Formula; Case; Functional; Remark; Intensity-weighted centroid of the harmonic frequencies [cm⁻¹]
α-cristobalite SiO2(101) surface with 4.9 single silanol groups per nm²; "band of the bend of OH bonded to Si (mixed with the Si-O stretch of OH bonded to Si; 2 modes per cell) at the reacting site after the step O-H* + Si(nPr)Cl3 → O-SiCl3* + C3H8, computational cell 1.6 nm² in area"; r2SCAN+rVV10; "such values missed their lab check in r2SCAN+rVV10; the product may have lower forms"; 868